compound & space group & method & Se 4p-band center vs. VBM (occupied states) [eV] \\
\hline
Rb2NaPaSe4 & P2/m, monoclinic & r2SCAN+rVV10 & -1.40 \\